According to r²SCAN, Hf₂O₆PbSn (R3m) has a volume of 14.4 Å³ per atom.

At the LDA level, Sc2GaN3 (P2/m) shows a formation energy of -1.61 eV per atom.

At the MS2 level, AlLaPd₂ (R-3m) shows a formation energy of -0.85 eV per atom.

At the PET-MAD-S 1.6 (machine-learned potential) level, ordered SnS₀.₂₅Se₀.₅Te₀.₂₅ (P2/m) (remark: without LO-TO splitting) shows a highest zone-center phonon frequency of 145 cm⁻¹.